Computed values

DD-RSH-CAM predicts that Se at the O position in ordered Hf0.5Zr0.5O2 (space group P2_1) (ordered alloy, lattice site 2a, coordination shell Zr ×2, Hf ×1, O ×1 at avg. 2.21 Å) (remark: this charge state isn't settled) has a nearest-neighbour Se–O distance, charge state +4 of 1.75 Å, a magnitude of the Se displacement from its lattice site for defect charge +4 of 1.32 Å, a nearest-neighbour Se–O distance, charge state +2 of 1.83 Å, a magnitude of the Se displacement from its lattice site for defect charge +2 of 0.18 Å, a nearest-neighbour Se–Zr distance, charge state 0 of 2.44 Å and a magnitude of the Se displacement from its lattice site for defect charge 0 of 0.49 Å.